Mn3OF8 in Cc, monoclinic / HSE / largest sphere-integrated Mn moment magnitude: 3.29 μ_B
Ac2HgPuO8 in P2/m, monoclinic / r²SCAN / formation energy: -2.47 eV/atom
Zr3WFe8 in R3m / r²SCAN+SOC / magnetic anisotropy constant K: -2.87 MJ/m³ / MAE: -0.39 meV per magnetic atom / magnetization due to electron spin: 1.12 T
Zr2Pt2Zn in P4/mbm, tetragonal / r²SCAN / average imaginary part of the interband relative permittivity (800–2500 nm): 44
Ba2V2O7 in C2/m, monoclinic / r²SCAN / electron effective mass m*: 3.70 mₑ
BaAgF6 in P-1, triclinic / r²SCAN / K0: 42 GPa
CsVAt3 in P63/mmc / r²SCAN+rVV10 / electron DOS mass mde: 2.9 mₑ / Nc at room temperature: 1.2e+20 cm^-3 / energy difference from the first conduction band to the next with the same spin: 0.00 eV / effective mass of holes: 4.3 mₑ / density-of-states mass md* for holes: 6.5 mₑ / Nv at room temperature: 4.2e+20 cm^-3
W(BO3)2 in C2/m / r²SCAN+rVV10 / density-of-states mass md* for holes: 2.8 mₑ / Nv at room temperature: 1.1e+20 cm^-3 / energy separation ΔE to the next valence band: 0.52 eV
PdPt2F9 in C2, monoclinic / r²SCAN / formation energy: -1.39 eV/atom
C15H12N4O4S in P-1 / r²SCAN+rVV10 shifted to the HSE06 gap / long-wavelength index of refraction: 1.90 / high-frequency relative permittivity: 3.60 / refractive index at a wavelength of 589 nm: 2.02 / birefringence Δn at long wavelengths: 0.465 / Δn at 589 nm: 0.648 / Abbe no.: 5.8
Sr3Pd in Cmcm, orthorhombic / r²SCAN+rVV10 / Sr 4d PDOS at EF (states/eV/Sr atom): 0.44 / Pd 4d PDOS at EF (states/eV/Pd atom): 0.055
Ca2FeCrO5 in Pnma / r²SCAN+U / calculated Eg: 1.73 eV